First-principles data

Within ωB97M-V without VV10//ωB97X-D3(BJ), gaseous In(NCO)2 (name: bis(isocyanato)indium) is found to have a dipole moment of 2.51 D.
Within ωB97M-V without VV10//ωB97X-D3(BJ), gaseous [InH3]2 (name: indium trihydride dimer) is found to have a dipole moment of 0.01 D.
gaseous Ta(C2H5)Cl4 was studied in ωB97X-D3(BJ), where its dipole moment equals 1.88 D.
Within scalar-relativistic r2SCAN, an isolated pair of neutral Al and Ta atoms (lowest electronic state found, positive if the Ta end is positive) is found to have a dipole moment (0.25 Å apart) of 1.28 D, a dipole moment (0.3 Å apart) of -0.05 D, a dipole moment (0.35 Å apart) of -0.60 D, a dipole moment (0.4 Å apart) of -1.35 D, a dipole moment (0.45 Å apart) of 1.62 D and a dipole moment (0.5 Å apart) of 1.61 D.
Within scalar-relativistic r2SCAN, an isolated pair of neutral H and Ru atoms (lowest electronic state found, positive if the Ru end is positive) is found to have a dipole moment (0.6 Å apart) of 0.50 D, a dipole moment (0.7 Å apart) of 0.58 D, a dipole moment (0.8 Å apart) of 0.70 D, a dipole moment (0.9 Å apart) of 0.85 D, a dipole moment (1 Å apart) of 1.02 D and a dipole moment (1.1 Å apart) of 1.20 D.
gaseous Al(MeCp)(CH3)2 was studied in PBE0-D3(BJ), where its dipole moment equals 1.23 D, its HOMO energy equals -6.07 eV, its calculated HOMO-LUMO gap equals 5.72 eV, its zero-point energy equals 479.1 kJ/mol and its standard entropy at 298 K equals 443 J/(mol K).
Within ωB97M-V without VV10//ωB97X-D3(BJ), gaseous CCl (name: chloromethylidyne radical) is found to have a dipole moment of 1.52 D.
Within PBE0-D3(BJ), gaseous [GaH2Et]2 is found to have a dipole moment of 0.00 D, a HOMO energy of -7.54 eV, a calculated HOMO-LUMO gap of 6.97 eV, a zero-point energy of 419.1 kJ/mol, a standard entropy at 298 K of 433 J/(mol K) and a harmonic wavenumber of the strongest infrared band of 1307 cm-1.
Within ωB97X-D3(BJ), gaseous Hf(OSiH3)(CH3)Cp2 is found to have a dipole moment of 2.39 D.
gaseous InCpMe2 (name: (cyclopentadienyl)dimethylindium) was studied in ωB97M-V without VV10//ωB97X-D3(BJ), where its dipole moment equals 1.74 D.
gaseous Mo(CH2CHCH2)(SiH3)(CO)2 was studied in ωB97X-V, where its dipole moment equals 3.45 D.
gaseous Mo(NEtMe)4 was studied in PBE0-D3(BJ), where its dipole moment equals 0.00 D, its HOMO energy equals -3.94 eV, its calculated HOMO-LUMO gap equals 3.57 eV, its zero-point energy equals 1156.5 kJ/mol, its standard entropy at 298 K equals 692 J/(mol K) and its harmonic wavenumber of the strongest infrared band equals 2976 cm-1.
Within ωB97M-V without VV10//ωB97X-D3(BJ), gaseous CFBr2 (name: dibromofluoromethyl radical) is found to have a dipole moment of 0.57 D.
a neutral C atom interacting with a neutral Au atom in vacuum (lowest electronic state located, positive if the negative end points away from Au) was studied in scalar-relativistic r2SCAN, where its dipole moment (1.1 Å apart) equals -0.49 D, its dipole moment (1.2 Å apart) equals 0.14 D, its dipole moment (1.3 Å apart) equals 0.69 D, its dipole moment (1.4 Å apart) equals 1.12 D, its dipole moment (1.5 Å apart) equals 1.43 D and its dipole moment (1.6 Å apart) equals 1.62 D.
Within PBE0-D3(BJ), gaseous TaCl3 (remark: a ground state's spin is unsure) is found to have a dipole moment of 0.36 D, a HOMO energy of -5.91 eV, a calculated HOMO-LUMO gap of 3.30 eV, a zero-point energy of 8.3 kJ/mol and a standard entropy at 298 K of 343 J/(mol K).
Within scalar-relativistic r2SCAN, a neutral Co atom interacting with a neutral Hg atom in vacuum (lowest electronic state located, positive if the negative end points away from Hg) is found to have a dipole moment (0.35 Å apart) of -1.81 D, a dipole moment (0.4 Å apart) of -0.76 D, a dipole moment (0.45 Å apart) of 0.71 D, a dipole moment (0.5 Å apart) of 0.78 D, a dipole moment (0.6 Å apart) of 1.27 D and a dipole moment (0.7 Å apart) of 2.16 D.
gaseous Sc(HCOO)Cl2 was studied in ωB97X-D3(BJ), where its dipole moment equals 3.29 D.
Within ωB97M-V without VV10//ωB97X-D3(BJ), gaseous HfF4(NH3) (name: amminetetrafluorohafnium) is found to have a dipole moment of 5.60 D.
gaseous TeMe(nPr) was studied in PBE0-D3(BJ), where its dipole moment equals 1.51 D, its HOMO energy equals -5.65 eV, its calculated HOMO-LUMO gap equals 5.15 eV, its zero-point energy equals 342.5 kJ/mol, its standard entropy at 298 K equals 379 J/(mol K) and its harmonic wavenumber of the strongest infrared band equals 3127 cm-1.
Within ωB97X-D3(BJ), gaseous Zr(NHSi(NH2)3)(N(CH3)2)3 is found to have a dipole moment of 2.68 D.
Within scalar-relativistic r2SCAN, a neutral Li atom interacting with a neutral Cr atom in vacuum (lowest electronic state located, positive if the negative end points away from Cr) is found to have a dipole moment (0.07 Å apart) of 1.06 D, a dipole moment (0.1 Å apart) of 1.02 D, a dipole moment (0.125 Å apart) of 0.92 D, a dipole moment (0.15 Å apart) of 0.82 D, a dipole moment (0.2 Å apart) of 0.68 D and a dipole moment (0.25 Å apart) of 0.62 D.
Within rev-vdW-DF2, gaseous InC9H19O2, the monomer of In2(C5H9O2)2(Et)4 (C5H9O2 has SMILES [O-]CC1CCCO1) (from the crystal with space group P21/c, 4 formula units per primitive cell, hypothetical packing copied from the Al analogue) is found to have a dipole moment of 3.95 D.
gaseous Cu(PMe3) (name: (trimethylphosphine)copper) was studied in ωB97M-V without VV10//ωB97X-D3(BJ), where its dipole moment equals 5.77 D.
gaseous Cr(CO)5(CNMe) (CNMe: methyl isocyanide) was studied in PBE0-D3(BJ), where its dipole moment equals 5.87 D, its HOMO energy equals -6.58 eV, its calculated HOMO-LUMO gap equals 5.77 eV, its zero-point energy equals 239.7 kJ/mol, its standard entropy at 298 K equals 516 J/(mol K) and its harmonic wavenumber of the strongest infrared band equals 2076 cm-1.
Within ωB97M-V without VV10//ωB97X-D3(BJ), gaseous Pt(MeCp)Me3 (name: trimethyl(methylcyclopentadienyl)platinum) is found to have a dipole moment of 2.05 D.
Within PBE0-D3(BJ), gaseous Ti(OH)3 is found to have a dipole moment of 0.00 D, a HOMO energy of -5.59 eV, a calculated HOMO-LUMO gap of 4.48 eV, a zero-point energy of 99.0 kJ/mol, a standard entropy at 298 K of 341 J/(mol K) and a harmonic wavenumber of the strongest infrared band of 3991 cm-1.
Within PBE0-D3(BJ), gaseous SbH2(SiH3) is found to have a dipole moment of 0.12 D, a HOMO energy of -7.24 eV, a calculated HOMO-LUMO gap of 6.58 eV, a zero-point energy of 99.2 kJ/mol, a standard entropy at 298 K of 306 J/(mol K) and a harmonic wavenumber of the strongest infrared band of 863 cm-1.
Within PBE0-D3(BJ), gaseous Nb(tBu)Cl4 is found to have a dipole moment of 3.17 D, a HOMO energy of -7.96 eV, a calculated HOMO-LUMO gap of 4.28 eV, a zero-point energy of 331.3 kJ/mol, a standard entropy at 298 K of 492 J/(mol K) and a harmonic wavenumber of the strongest infrared band of 402 cm-1.
gaseous WEt6 was studied in PBE0-D3(BJ), where its dipole moment equals 1.08 D, its HOMO energy equals -6.40 eV, its calculated HOMO-LUMO gap equals 4.70 eV, its zero-point energy equals 1029.2 kJ/mol, its standard entropy at 298 K equals 592 J/(mol K) and its harmonic wavenumber of the strongest infrared band equals 3033 cm-1.
gaseous Ru(cod) (name: (1,5-cyclooctadiene)ruthenium) was studied in ωB97M-V without VV10//ωB97X-D3(BJ), where its dipole moment equals 1.85 D.
an isolated pair of neutral V and Cu atoms (lowest electronic state found, positive if the Cu end is positive) was studied in scalar-relativistic r2SCAN, where its dipole moment (0.2 Å apart) equals -1.08 D, its dipole moment (0.25 Å apart) equals -0.70 D, its dipole moment (0.3 Å apart) equals -1.01 D, its dipole moment (0.35 Å apart) equals -1.77 D, its dipole moment (0.4 Å apart) equals -2.85 D and its dipole moment (0.45 Å apart) equals -3.25 D.
gaseous SiMe(OH) (name: hydroxo(methyl)silicon) was studied in ωB97M-V without VV10//ωB97X-D3(BJ), where its dipole moment equals 0.41 D.